Calculated properties

compound & case & functional & remark & E(initial) w.r.t. isolated neutral DB + gas-phase H2 + hole at E_VBM(Si) [eV] & E(TS) w.r.t. isolated neutral DB + gas-phase H2 + hole at E_VBM(Si) [eV] & ΔE of the final state (reference: dangling bond alone at q = 0, free H2, one hole at the Si VBM) [eV] \\
\hline
O_3≡Si• defect near the SiO2/Si(001) interface (model 4) & 3.3 Å into the amorphous SiO2 from interface 1, total charge +1, reaction: Si-H + H on an anion → bare Si + H2 & HISS & one path at one site in one model; the same calculation in HSE06 missed its lab check & -1.67 & -0.53 & -0.84 \\